Calculated properties

Task: estimate the DFT-r2SCAN result for a near-interface Ga dangling bond with three N back-bonds at SiO$_2$ on both polar faces of Al$_{0.25}$Ga$_{0.75}$N (0.6 Å into the Al0.25Ga0.75N from interface 1, the metal face, (0001), of Al0.25Ga0.75N against SiO2, total charge 0, reaction: among the atoms of Ga-H + NH3, a step that breaks Ga-H, Ga-O and N-H and forms Al-N, Al-H, Ga-O and H-H) (remark: one path at one site in one model; a more direct path may be much lower; the H2 is bound to the site; not checked against measurements).
Answer: relative energy of the transition structure (zero: neutral passivated defect alone + gaseous NH$_3$) 0.15 eV